Simulation summary

formula & space group & case & functional & remark & isotropic ²⁷Al hyperfine coupling a [MHz] & axial ²⁷Al hyperfine coupling b (A∥ = a + 2b) [MHz] \\
\hline
wurtzite AlN & P63mc & Mg on Al's site next to Si on Al's site, charge +1, spin 1/2, about C1 symmetry, nucleus: Al with 4 N at 1.86 to 1.91 Å, 1.91 Å from the atom with the most spin & HSE06 hybrid DFT & the isotropic part lacks core polarization & -26.2 & 1.02 \\